Simulation summary

[LDA] TaNb4N5 (R-3m), at 8 GPa: N(E) within ~0.2 eV of E_F = 0.445 states/eV per atom
[LDA] CaF2-type nickel disilicide: N(E) within ~0.2 eV of E_F = 0.292 states/eV per atom, average band velocity magnitude at E_F = 6.598 10⁵ m/s
[WC] orthorhombic WMo (Cmme), +1% biaxial strain in the (010) plane: N(E) within ~0.2 eV of E_F = 0.568 states/eV per atom, average band velocity magnitude at E_F = 7.120 10⁵ m/s
[LDA] MoReS2Te2 (P-6m2), at 1.5 GPa: N(E) within ~0.2 eV of E_F = 0.385 states/eV per atom
[PBEsol] cubic V₆FeAu (Pm3̄), +1.2% shear strain between [110] and [001]: N(E) within ~0.2 eV of E_F = 1.002 states/eV per atom, strain energy E_s = 0.488 meV atom⁻¹, shear stress component = 0.996 GPa
[optB88-vdW] monoclinic Ru₂PtNi (P2/m), at 6 GPa: N(E) within ~0.2 eV of E_F = 1.527 states/eV per atom, average band velocity magnitude at E_F = 3.083 10⁵ m/s
[RPBE] monoclinic Ti₂Ni₂GeSi₃ (Pm): N(E) within ~0.2 eV of E_F = 0.569 states/eV per atom
[PBE] tungsten (W), +1.5% biaxial strain in the (110) plane: N(E) within ~0.2 eV of E_F = 0.454 states/eV per atom, average band velocity magnitude at E_F = 7.834 10⁵ m/s, strain energy E_s = 10.27 meV atom⁻¹, avg. in-plane stress (+ = tension) = 7.308 GPa
[PBE] rhombohedral Ti₃VC₂N₂ (R3m), -3% biaxial strain in the (0001) plane: N(E) within ~0.2 eV of E_F = 0.391 states/eV per atom
[PBE] tetragonal NbCoNiAl (P4mm): N(E) within ~0.2 eV of E_F = 0.672 states/eV per atom, average band velocity magnitude at E_F = 3.275 10⁵ m/s, largest atomic spin magnetic moment = 0.092 Bohr magnetons, spin polarization P close to the Fermi level = 4.75 %
[revTPSS] tetragonal CoPt₃Si₄ (I4mm): N(E) within ~0.2 eV of E_F = 0.185 states/eV per atom
[r2SCAN] SnGeSi (P3m1), +2.4% uniaxial strain along [0001], other dimensions held: N(E) within ~0.2 eV of E_F = 0.022 states/eV per atom, strain energy E_s = 6.127 meV atom⁻¹, uniaxial normal stress (compression negative) = 3.227 GPa
[PBEsol] orthorhombic Co₃Ru₃Ni₂ (Pmm2): N(E) within ~0.2 eV of E_F = 1.342 states/eV per atom, spin polarization P close to the Fermi level = 2.63 %, largest atomic spin magnetic moment = 0.692 Bohr magnetons
[PBE] L10 PtZn (P4/mmm), +2% biaxial strain in the (001) plane: N(E) within ~0.2 eV of E_F = 0.203 states/eV per atom, average band velocity magnitude at E_F = 10.99 10⁵ m/s, avg. in-plane stress (+ = tension) = 2.840 GPa
[r2SCAN] orthorhombic In₂GaNAs₂ (Imm2), +2.4% biaxial strain in the (010) plane: N(E) within ~0.2 eV of E_F = 0.077 states/eV per atom
[PW91] Heusler TmAu2In (Fm-3m): N(E) within ~0.2 eV of E_F = 3.306 states/eV per atom, average band velocity magnitude at E_F = 1.251 10⁵ m/s, spin polarization P close to the Fermi level = -86.46 %, largest atomic spin magnetic moment = 1.329 Bohr magnetons
[PBE] cubic YHF (F4̄3m), at 12 GPa: N(E) within ~0.2 eV of E_F = 0.378 states/eV per atom, average band velocity magnitude at E_F = 4.647 10⁵ m/s
[SCAN] tetragonal LaNi₂P₂ (I4/mmm), -1% uniaxial strain along [110] (remark: doubtful: it relaxed to a cell whose proportions differ from the given one's by over 8%): N(E) within ~0.2 eV of E_F = 0.597 states/eV per atom, strain energy E_s = 0.511 meV atom⁻¹, uniaxial normal stress (compression negative) = -1.243 GPa
[PBE] monoclinic WMo₃N₄ (P2/m), +3% uniaxial strain along [010], other dimensions held: N(E) within ~0.2 eV of E_F = 0.453 states/eV per atom, strain energy E_s = 15.62 meV atom⁻¹, uniaxial normal stress (compression negative) = 16.16 GPa
[LDA] hexagonal WSbBr (P6̄m2): N(E) within ~0.2 eV of E_F = 0.741 states/eV per atom
[PBE] tetragonal Na₂TiMoO₆ (P4/mmm) (remark: doubtful): N(E) within ~0.2 eV of E_F = 0.082 states/eV per atom
[LDA] Ta (Im-3m): N(E) within ~0.2 eV of E_F = 1.289 states/eV per atom, average band velocity magnitude at E_F = 6.310 10⁵ m/s
[WC] tetragonal Sr₂HfTaO₆ (P4/mmm): N(E) within ~0.2 eV of E_F = 0.235 states/eV per atom
[r2SCAN] tetragonal Sr₂NbSnO₆ (P4/m): N(E) within ~0.2 eV of E_F = 0.358 states/eV per atom